Within PET-MAD, on structures that it relaxed and DFT didn't, the (10-17) surface of rhombohedral CaSn3 (R-3m) (remark: on (10−17), next to Sn) is found to have a dissociative adsorption barrier of gas-phase NH3 (MLIP, on MLIP-relaxed structures) of 0.49 eV, an activation energy for NH3* dissociation (ML potential energies and geometries) of 1.40 eV, an E_TS for NH3 dissociation (relaxed and evaluated with an ML potential) of 0.49 eV and a dissociative adsorption energy of NH3 with fragments on neighboring sites, relaxed and evaluated with a machine-learned potential of -0.01 eV.

The (010) surface of orthorhombic Sr4Zn2Ge (Pnma) was studied in PET-MAD, on structures that it relaxed and DFT didn't (remark: on (010), with the saddle 0.08 eV below the gas), where its dissociative adsorption barrier of gas-phase NH3 (MLIP, on MLIP-relaxed structures) equals 0.00 eV.

The (110) surface of CuGe2N3 (Cmc21) was studied in PET-MAD, on structures that it relaxed and DFT didn't (remark: on (110), with the saddle 1.41 eV below the gas), where its dissociative adsorption barrier of gas-phase NH3 (MLIP, on MLIP-relaxed structures) equals 0.00 eV.